| formula | space group | system | functional | remark | result |
|---|---|---|---|---|---|
| Ga2AlAs2Sb | Pm, No. 6 | v_As^{0} (site 2 of 4), 24-site supercell | B3PW91 | doubtful | calculated largest energy gap near the Fermi level 0.280 eV; calculated highest occupied to lowest unoccupied eigenvalue gap 0.000 eV; total magnetic moment per cell 0.250 μB; highest spin magnetic moment among all atomic sites 0.024 μB |
| (11-20)-oriented Zr3O surface | P6322, No. 182 | thickness t = 14.0 Å | HSE06 hybrid DFT | doubtful: it includes the strain energy of another functional's geometry | surface energy per unit area 2.4 J/m² |
| NbMoSi | Pnma, No. 62 | v_Mo^{0}, 24-site supercell | r2SCAN+SOC | - | density of states N(E) averaged over approximately EF ± 0.4 eV 0.539 states/eV per atom |
| (100)-oriented V2Pd surface | P4/nmm, No. 129 | thickness t = 5.9 Å | PET-OMat-S (machine-learned potential) | - | surface energy per unit area 2.2 J/m² |
| MgLaGa2Al | I-4m2, No. 119 | Mg_Ga^{0}, 25-site supercell | DFT (PBEsol) | - | density of states N(E) averaged over approximately EF ± 0.4 eV 0.404 states/eV per atom |
| Hf3VCN3 | Amm2, No. 38 | Va_N^{0} (next to 4 Hf and 2 V), 32-site supercell | PBEsol+DMFT | - | largest screened d-shell local moment in the paramagnetic phase 1.030 μB; largest instantaneous d-shell magnetic moment 2.018 μB |
| W2CrSe4Te2 | P3m1, No. 156 | v_Se^{0} (site 3 of 4), 36-site supercell, all Δμ = 0 relative to the elemental phases | rVV10 | doubtful | formation energy E_f 3.0 eV |
| (100)-oriented La2Ni2In surface | P4/mbm, No. 127 | thickness t = 11.3 Å | r2SCAN meta-GGA | - | density of states N(E) averaged over approximately EF ± 0.2 eV 0.766 states/eV per atom |